Q: What does HSE06 on r2SCAN+rVV10 geometries give for tantalum substituting for aluminum at the 180-degree domain wall on (10-10) in wurtzite AlN (IDB*-type inversion domain wall (zigzag), defect in the +2 charge state, areal defect density 1/93 Å⁻²) (remark: not checked against measurements; uncorrected for its images' field, which can attract the wall)?
A: The binding energy of the defect to the domain wall, positive for attraction is 0.114 eV and the defect energy offset between the two domains, magnitude is 0.000 eV.

Task: estimate the PBEsol on r2SCAN+rVV10 geometries result for tetragonal BaTiO3 with Sn replacing Ti at the 180° domain wall on (100) (epitaxially strained to SrTiO3 (a and b fixed), charge state q = 0, defect at fractional coordinates (0.5, 0.5, 0.5) of the non-polar parent cell, one defect per 65 Å² of wall) (remark: not checked against measurements; the defect partly reverses its neighbours).
Answer: binding energy of the defect to the domain wall, positive for attraction 0.035 eV and defect energy offset between the two domains, magnitude 0.001 eV

Task: estimate the PBEsol on r2SCAN+rVV10 geometries result for Gd in place of Zr at the 180° domain wall on (010) in polar orthorhombic (Pca21) ZrO2 (with the tetragonal pattern reversed and the polar layers in register, which is locally Pbca, charge -1, defect at (0, 0, 0) of the non-polar parent's cell, one defect per 54 Å² of wall) (remark: not checked against measurements; uncorrected for its images' field, which can attract the wall).
Answer: binding energy of the defect to the domain wall, positive for attraction 0.049 eV and defect energy offset between the two domains, magnitude 0.000 eV

Task: estimate the PBEsol on r2SCAN+rVV10 geometries result for a vacancy of O at the 180° domain wall on (010) in polar orthorhombic (Pca21) Hf0.5Zr0.5O2 (with the tetragonal pattern reversed and the polar layers in register, which is locally Pbca, cations ordered in planes that alternate along c, at +1% biaxial strain across the polar axis, charge +2, defect at (0.25, 0.75, 0.25) of the non-polar parent's cell, 3-fold O site, one defect per 53 Å² of wall) (remark: not checked against measurements; uncorrected for its images' field, which can attract the wall).
Answer: binding energy of the defect to the domain wall, positive for attraction -0.001 eV and defect energy offset between the two domains, magnitude 0.000 eV

Task: estimate the PBEsol on r2SCAN+rVV10 geometries result for Y(Hf) substitutional point defect at the 180° domain wall with (110) wall plane in FE orthorhombic Pca2_1 Hf0.5Zr0.5O2 (with the tetragonal pattern reversed and the polar layers in register, cations ordered in planes that alternate along c, charge -1, defect at (0, 0, 0) of the non-polar parent's cell, one defect per 74 Å² of wall) (remark: not checked against measurements; uncorrected for its images' field, which can attract the wall).
Answer: binding energy of the defect to the domain wall, positive for attraction 0.039 eV and defect energy offset between the two domains, magnitude 0.001 eV

Q: What does PBEsol on r2SCAN+rVV10 geometries give for a vacancy of N at the 180° domain wall on (21-30) in wurtzite AlN (an IDB* with a kink every 2½ cells, whose step moves those kinks, charge +1, one defect per 82 Å² of wall) (remark: not checked against measurements; uncorrected for its images' field, which can attract the wall)?
A: The binding energy of the defect to the domain wall, positive for attraction is 0.206 eV and the defect energy offset between the two domains, magnitude is 0.000 eV.

Q: What does LDA on r2SCAN+rVV10 geometries give for a missing O atom at the (010) 180° domain wall of ferroelectric orthorhombic HfO2 (space group Pca2₁) (reversal of the tetragonal pattern with no offset of the polar layers, giving a local Pbca motif, +2 charge state, defect at (0.25, 0.25, 0.25) referred to the nonpolar parent lattice, oxygen site with 4-fold coordination, wall coverage of one defect per 53 Å²) (remark: not checked against measurements; a lower form on the path isn't counted; uncorrected for its images' field, which can attract the wall)?
A: The binding energy of the defect to the domain wall, positive for attraction is -0.005 eV.

Task: estimate the PBEsol on r2SCAN+rVV10 geometries result for lutetium substituting for aluminum at the 180-degree domain wall on (10-10) in wurtzite AlN (IDB*-type inversion domain wall (zigzag), defect in the 0 charge state, areal defect density 1/93 Å⁻²) (remark: not checked against measurements).
Answer: binding energy of the defect to the domain wall, positive for attraction 0.039 eV and defect energy offset between the two domains, magnitude 0.000 eV

Task: estimate the PBEsol on r2SCAN+rVV10 geometries result for a protonic defect (H⁺ bound to N) at the 180° domain wall parallel to (10-10) in wurtzite GaN (IDB*-type inversion domain wall (zigzag), defect in the +1 charge state, areal defect density 1/99 Å⁻²) (remark: not checked against measurements; uncorrected for its images' field, which can attract the wall).
Answer: binding energy of the defect to the domain wall, positive for attraction 0.546 eV and defect energy offset between the two domains, magnitude 0.000 eV

Q: What does PBEsol on r2SCAN+rVV10 geometries give for Sc_Al–O_N pair at the 180° (10-10) domain wall in wurtzite AlN (zigzag inversion domain boundary IDB*, charge state +1, defect at fractional coordinates (0.333, 0.667, 0) and (0.333, 0.667, -0.5) of the non-polar parent cell, one defect per 93 Å² of wall) (remark: not checked against measurements; uncorrected for its images' field, which can attract the wall)?
A: The binding energy of the defect to the domain wall, positive for attraction is 0.052 eV and the defect energy offset between the two domains, magnitude is 0.258 eV.

Q: What does HSE06 on r2SCAN+rVV10 geometries give for Y(Zr) substitutional point defect at the 180° domain wall with (010) wall plane in FE orthorhombic Pca2_1 ZrO2 (Pbca-like wall, tetragonal mode reversed, polar layers in registry, charge state -1, defect at (0, 0, 0) in the nonpolar parent cell, one defect per 54 Å² of wall) (remark: not checked against measurements; uncorrected for its images' field, which can attract the wall)?
A: The binding energy of the defect to the domain wall, positive for attraction is 0.046 eV and the defect energy offset between the two domains, magnitude is 0.000 eV.

Q: What does HSE06 on r2SCAN+rVV10 geometries give for Sc(Hf) substitutional point defect at the 180° domain wall with (010) wall plane in FE orthorhombic Pca2_1 HfO2 (tetragonal mode preserved across the wall, polar layers in registry, charge state -1, defect at (0, 0, 0) in the nonpolar parent cell, one defect per 53 Å² of wall) (remark: not checked against measurements; uncorrected for its images' field, which can attract the wall)?
A: The binding energy of the defect to the domain wall, positive for attraction is 0.001 eV and the defect energy offset between the two domains, magnitude is 0.001 eV.

Task: estimate the r2SCAN+rVV10 result for a proton bound to O at the 180° domain wall on (11-20) in wurtzite ZnO (the armchair inversion boundary, charge +1, one defect per 116 Å² of wall) (remark: not checked against measurements; the defect partly reverses its neighbours; uncorrected for its images' field, which can attract the wall).
Answer: binding energy of the defect to the domain wall, positive for attraction 0.368 eV and defect energy offset between the two domains, magnitude 0.000 eV

Task: estimate the LDA on r2SCAN+rVV10 geometries result for scandium substituting for aluminum at the 180-degree domain wall on (21-30) in wurtzite AlN (IDB* with kinks every 2½ cells, wall stepping by motion of these kinks, +4% biaxial strain perpendicular to the polar axis, charge state 0, one defect per 83 Å² of wall area) (remark: not checked against measurements).
Answer: binding energy of the defect to the domain wall, positive for attraction 0.162 eV and defect energy offset between the two domains, magnitude 0.001 eV

Q: What does r2SCAN+rVV10 give for the Ta_Li defect at the (11-20) 180° domain wall in R3c LiNbO3 (Y wall, q = +4, defect at rhombohedral fractional coordinates (0.25, 0.25, 0.25) of the non-polar parent, wall area per defect 82 Å²) (remark: not checked against measurements; a deeper place may be missing; uncorrected for its images' field, which can attract the wall)?
A: The binding energy of the defect to the domain wall, positive for attraction is 0.075 eV.

Task: estimate the LDA on r2SCAN+rVV10 geometries result for N in place of O at the 180° domain wall on (010) in polar orthorhombic (Pca21) HfO2 (with the tetragonal pattern kept and the polar layers in register, charge -1, defect at (0.25, 0.25, 0.25) of the non-polar parent's cell, 4-fold O site, one defect per 53 Å² of wall) (remark: not checked against measurements; uncorrected for its images' field, which can attract the wall).
Answer: binding energy of the defect to the domain wall, positive for attraction 0.004 eV and defect energy offset between the two domains, magnitude 0.002 eV

Q: What does HSE06 on r2SCAN+rVV10 geometries give for polar orthorhombic Pca2₁ Hf0.5Zr0.5O2 with La on an Hf site paired with a vacant O site at the 180° domain wall on (100) (wall retaining the tetragonal pattern and polar-layer alignment, layer-by-layer cation order along [001], q = +1, defect at reduced coordinates (0, 0, 0) and (0.25, -0.25, -0.25) of the nonpolar parent structure, 3-fold oxygen site, 51 Å² of wall per defect) (remark: not checked against measurements; the wall slides freely from some places; the fixed cell favours places midway through a step; the wall is held partway through a step, so it depends on the defects' spacing; uncorrected for its images' field, which can attract the wall)?
A: The binding energy of the defect to the domain wall, positive for attraction is 0.235 eV.

Q: What does r2SCAN on r2SCAN+rVV10 geometries give for Al in place of Hf at the 180° domain wall on (110) in polar orthorhombic (Pca21) Hf0.5Zr0.5O2 (with the tetragonal pattern reversed and the polar layers in register, cations ordered in planes that alternate along c, charge -1, defect at (0, 0, 0) of the non-polar parent's cell, one defect per 74 Å² of wall) (remark: not checked against measurements; uncorrected for its images' field, which can attract the wall)?
A: The binding energy of the defect to the domain wall, positive for attraction is 0.085 eV and the defect energy offset between the two domains, magnitude is 0.000 eV.

Task: estimate the HSE06 on r2SCAN+rVV10 geometries result for polar orthorhombic Pca2₁ HfO2 with Al on an Hf site paired with a vacant O site at the 180° domain wall on (010) (tetragonal mode preserved across the wall, polar layers in registry, q = +1, defect pair at (0, 0, 0) and (0.25, -0.25, 0.25) in the nonpolar parent cell, 3-fold coordinated O site, one pair per 53 Å² of wall) (remark: not checked against measurements; the defect partly reverses its neighbours; the wall slides freely from some places; uncorrected for its images' field, which can attract the wall).
Answer: binding energy of the defect to the domain wall, positive for attraction 0.399 eV

Q: What does r2SCAN+rVV10 give for Zr(Hf) substitutional point defect at the 180° domain wall with (010) wall plane in FE orthorhombic Pca2_1 HfO2 (with the tetragonal pattern reversed and the polar layers in register, which is locally Pbca, at -2% biaxial strain across the polar axis, charge 0, defect at (0, 0, 0) of the non-polar parent's cell, one defect per 52 Å² of wall) (remark: not checked against measurements)?
A: The binding energy of the defect to the domain wall, positive for attraction is 0.002 eV and the defect energy offset between the two domains, magnitude is 0.000 eV.

Q: What does PBEsol on r2SCAN+rVV10 geometries give for Fe in place of Ti paired with a vacancy of O at the head-to-tail 90° domain wall on (101) in tetragonal PbTiO3 (charge +1, defect at (0.5, 0.5, 0.5) and (0, 0.5, 0.5) of the non-polar parent's cell, one defect per 89 Å² of wall) (remark: not checked against measurements; the periodic cell distorts the wall's potential step; uncorrected for its images' field, which can attract the wall)?
A: The binding energy of the defect to the domain wall, positive for attraction is 0.101 eV and the defect energy offset between the two domains, magnitude is 0.118 eV.

Q: What does r2SCAN on r2SCAN+rVV10 geometries give for Mg substituting for Zn paired with an O vacancy at the 180° domain wall on (21-30) in wurtzite ZnO (IDB* model, kink interval 2½ cells, step mechanism: kink motion, charge: 0, sites: (0.333, 0.667, 0) and (0.333, 0.667, -0.5) in nonpolar parent cell coordinates, wall area per defect: 89 Å²) (remark: not checked against measurements)?
A: The binding energy of the defect to the domain wall, positive for attraction is 0.101 eV and the defect energy offset between the two domains, magnitude is 0.458 eV.

Task: estimate the PBEsol on r2SCAN+rVV10 geometries result for boron substituting for gallium at the 180-degree domain wall on (10-10) in wurtzite GaN (IDB*-type inversion domain wall (zigzag), defect in the 0 charge state, areal defect density 1/99 Å⁻²) (remark: not checked against measurements).
Answer: binding energy of the defect to the domain wall, positive for attraction 0.171 eV and defect energy offset between the two domains, magnitude 0.000 eV

Task: estimate the LDA on r2SCAN+rVV10 geometries result for sulfur substituting for nitrogen at the 180-degree domain wall on (10-10) in wurtzite AlN (IDB*-type inversion domain wall (zigzag), defect in the +1 charge state, areal defect density 1/93 Å⁻²) (remark: not checked against measurements; a deeper place may be missing; uncorrected for its images' field, which can attract the wall).
Answer: binding energy of the defect to the domain wall, positive for attraction 0.072 eV

Task: estimate the r2SCAN on r2SCAN+rVV10 geometries result for silicon substituting for aluminum at the 180-degree domain wall on (10-10) in wurtzite AlN (IDB*-type inversion domain wall (zigzag), defect in the +1 charge state, areal defect density 1/185 Å⁻²) (remark: not checked against measurements; uncorrected for its images' field, which can attract the wall).
Answer: binding energy of the defect to the domain wall, positive for attraction 0.096 eV and defect energy offset between the two domains, magnitude 0.000 eV

Task: estimate the HSE06 on r2SCAN+rVV10 geometries result for La(Hf) substitutional point defect at the 180° domain wall with (010) wall plane in FE orthorhombic Pca2_1 HfO2 (with the tetragonal pattern kept and the polar layers in register, at -1% biaxial strain across the polar axis, charge -1, defect at (0, 0, 0) of the non-polar parent's cell, one defect per 53 Å² of wall) (remark: not checked against measurements; the wall slides freely from some places; uncorrected for its images' field, which can attract the wall).
Answer: binding energy of the defect to the domain wall, positive for attraction 0.241 eV

Task: estimate the r2SCAN on r2SCAN+rVV10 geometries result for polar orthorhombic Pca2₁ HfO2 with Y on an Hf site paired with a vacant O site at the 180° domain wall on (010) (with tetragonal displacements inverted across the wall and no slip of the polar layers, giving local Pbca order, defect associate of charge +1 occupying (0, 0, 0) and (-0.25, -0.25, -0.25) in reduced coordinates of the nonpolar parent, 3-fold coordinated oxygen site, 53 Å² of wall per associate) (remark: not checked against measurements; uncorrected for its images' field, which can attract the wall).
Answer: binding energy of the defect to the domain wall, positive for attraction -0.012 eV and defect energy offset between the two domains, magnitude 0.637 eV

Task: estimate the r2SCAN on r2SCAN+rVV10 geometries result for Li in place of Zn at the 180° domain wall on (10-10) in wurtzite ZnO (the zigzag inversion boundary IDB*, charge -1, one defect per 101 Å² of wall) (remark: not checked against measurements; uncorrected for its images' field, which can attract the wall).
Answer: binding energy of the defect to the domain wall, positive for attraction 0.066 eV and defect energy offset between the two domains, magnitude 0.000 eV

Q: What does PBEsol on r2SCAN+rVV10 geometries give for boron substituting for aluminum at the 180-degree domain wall on (10-10) in wurtzite AlN (IDB*-type inversion domain wall (zigzag), defect in the 0 charge state, areal defect density 1/93 Å⁻²) (remark: not checked against measurements)?
A: The binding energy of the defect to the domain wall, positive for attraction is 0.140 eV and the defect energy offset between the two domains, magnitude is 0.000 eV.

Q: What does r2SCAN on r2SCAN+rVV10 geometries give for C in place of Hf at the 180° domain wall on (010) in polar orthorhombic (Pca21) Hf0.5Zr0.5O2 (with the tetragonal pattern reversed and the polar layers in register, which is locally Pbca, cations ordered in planes that alternate along c, charge 0, defect at (0, 0, 0) of the non-polar parent's cell, one defect per 53 Å² of wall) (remark: not checked against measurements; the two domains differ here, though by symmetry they shouldn't)?
A: The binding energy of the defect to the domain wall, positive for attraction is -0.004 eV and the defect energy offset between the two domains, magnitude is 0.382 eV.

Task: estimate the r2SCAN on r2SCAN+rVV10 geometries result for carbon substituting for nitrogen at the 180-degree domain wall on (21-30) in wurtzite AlN (IDB* with kinks every 2½ cells, wall stepping by motion of these kinks, -2% biaxial strain perpendicular to the polar axis, charge state -1, one defect per 81 Å² of wall area) (remark: not checked against measurements; uncorrected for its images' field, which can attract the wall).
Answer: binding energy of the defect to the domain wall, positive for attraction 0.015 eV and defect energy offset between the two domains, magnitude 0.000 eV

Q: What does HSE06 on r2SCAN+rVV10 geometries give for tetragonal PbTiO3 with Ta replacing Ti at the 180° domain wall on (100) (epitaxially strained to SrTiO3 (a and b fixed), charge state q = +1, defect at fractional coordinates (0.5, 0.5, 0.5) of the non-polar parent cell, one defect per 65 Å² of wall) (remark: not checked against measurements; uncorrected for its images' field, which can attract the wall)?
A: The binding energy of the defect to the domain wall, positive for attraction is 0.050 eV and the defect energy offset between the two domains, magnitude is 0.002 eV.